Zr₂C in P3̄m1 by r²SCAN → magnetic moment 0.00 μB per atom